| Compound | Space group | Case | Theory | Remark | Bond distance r_Ru–Si (bond with the largest elongation, mean linear strain 18%) [Å] |
|---|---|---|---|---|---|
| RuSi | Pm-3m | under hydrostatic tension | r2SCAN | past the first instability in r2SCAN | 2.977 |